DFT results

compound  space group  case  theory  remark  result
InGaZnO4 in a low-density amorphous state at 5.53 g/cm³  -  Ga atom (bonded to 4 O; 3.95 Å from the defect) at interstitial H (charge +1; as a hydroxyl; nearest metals In at 2.6 Å, In at 2.7 Å, Zn at 2.8 Å, Zn at 3.0 Å and In at 3.1 Å)  HSE06 on r²SCAN geometries  such values missed their lab check; a learned potential made the glass  ⁷¹Ga C_Q -22.4 MHz
the gas-phase dissociation AlCl(SH)⁻ → Al(SH) + Cl⁻  -  -  ωB97M-V//ωB97X-D3(BJ)  not checked against measurements  dissociation energy D_0 1.81 eV
diamond cubic Si  Fd-3m  Sn on Si's site next to interstitial Si, charge +1, spin 1/2, about Cs symmetry, nucleus: Si with 5 Si at 2.34 to 2.45 Å, 2.44 Å from the atom with the most spin  r²SCAN on HSE06 geometries  this charge is never the stable one; the isotropic part lacks core polarization  Si-29 contact hyperfine constant -47.0 MHz; ²⁹Si anisotropic HFCC A_aniso (A∥ = A_iso + 2A_aniso) -2.65 MHz
orthorhombic TiSi2 (titanium disilicide)  Fddd  vacancy-mediated migration of Hf, on Ti's site, paired with a vacancy of Ti, axes a < b < c, rich limits set by the pure elements or spontaneous vacancies, ignoring other compounds  r²SCAN  this method missed its lab check; an upper bound; diffusion in real samples may be far faster  diffusion activation energy at the equilibrium vacancy concentration under Ti-rich conditions 8.09 eV; diffusion activation energy at the equilibrium vacancy concentration under Si-rich conditions 6.50 eV
Si vacancy near the SiO2/4H-SiC interface, with SiO2 on both polar faces  -  0.7 Å into the 4H-SiC from interface 1, the Si face, (0001), of 4H-SiC against SiO2, at a site bonded to 3 C + 1 O, Fermi level at the VBM of 4H-SiC, against Si  r²SCAN  one site in one model; includes a wider rearrangement of the stack; its rebonding leaves an atom further out short of a bond; a broken-symmetry spin state; not checked against measurements  defect formation energy E_f for q = -1 8.76 eV
an isolated pair of neutral S and Lu atoms  -  lowest electronic state found, relative to the separate atoms  scalar-relativistic r²SCAN  not checked against measurements  interatomic potential energy U(r) at r = 0.6 Å 856.6 eV; interatomic potential energy U(r) at r = 0.7 Å 500.9 eV; interatomic potential energy U(r) at r = 0.8 Å 308.9 eV; interatomic potential energy U(r) at r = 0.9 Å 192.9 eV; interatomic potential energy U(r) at r = 1 Å 120.5 eV; interatomic potential energy U(r) at r = 1.1 Å 76.20 eV
4H-silicon carbide  -  F_C defect, 4H polytype, charge 0, spin 1/2, on the quasi-cubic site of C, about Cs symmetry, nucleus: Si with 3 C at 1.83 to 1.85 Å, with the most spin  HSE  the isotropic part lacks core polarization  Si-29 contact hyperfine constant -111 MHz; ²⁹Si anisotropic HFCC A_aniso (A∥ = A_iso + 2A_aniso) -54.1 MHz
otherwise clean GaAs(111)A-2×2  -  reaction AsH3(g) + CH3* → AsH2* + CH4(g) (exchange with a surface group; the molecule's H atom bonds to the surface group's C atom, and the rest of the molecule stays on the surface) at a surface Ga atom, a neighbouring As bears H, 1.66 nm² cell  r²SCAN+rVV10  not checked against measurements  E_ads before reaction (negative = bound) -0.51 eV; overall reaction energy, from separated reactants to separated products -0.94 eV; ΔE_rxn from the separated reactants to the adsorbed products, prior to desorption -1.11 eV; energy required to desorb the gaseous product 0.17 eV
a single Cu adatom on two layers of pseudomorphic Ag on W(110)  -  -  transition-state theory on RPBE with r²SCAN+rVV10's prefactor  not checked against measurements; the added element's arrangement is assumed  site-to-site jump frequency per path along the easiest direction at 25 °C 2.2e+09 s⁻¹; site-to-site jump frequency per path along the easiest direction at 100 °C 9.3e+09 s⁻¹; site-to-site jump frequency per path along the easiest direction at 250 °C 4.9e+10 s⁻¹; site-to-site jump frequency per path along the easiest direction at 400 °C 1.2e+11 s⁻¹
amorphous Al2O3 with 7.2 OH per nm²  -  etch step *Al + *OH + HF(g) + HF(g) → *Al-F + HF(g) + H2O(g) (HF turning OH into H2O, with a second HF as the proton's relay), 1.11 nm² cell  RPBE//r²SCAN+rVV10  not checked against measurements; one patch of a glass that a learned potential made; other bonds change too; the surface is metastable, as it has a lower form  ΔE_co-ads of the two molecules prior to reaction (negative means binding) -1.07 eV
gas-phase reaction Si(NHMe)(OMe)3 → Si(OMe)3 + NHMe  -  -  a collision-limit estimate on ωB97M(2)//PBE0-D3(BJ)  not checked against measurements  log10 of an upper bound on the high-pressure rate constant in s⁻¹ at 200 °C -31.2; log10 of an upper bound on the high-pressure rate constant in s⁻¹ at 300 °C -22.4; log10 of an upper bound on the high-pressure rate constant in s⁻¹ at 400 °C -16.2
Ca in place of Pb at the 180° domain wall on (100) in tetragonal PbTiO3  -  with a and b clamped to SrTiO3, charge 0, defect at (0, 0, 0) of the non-polar parent's cell, one defect per 65 Å² of wall  HSE06 on r²SCAN+rVV10 geometries  not checked against measurements  binding energy of the defect to the domain wall, positive for attraction -0.003 eV; abs(ΔE) between the two domains 0.002 eV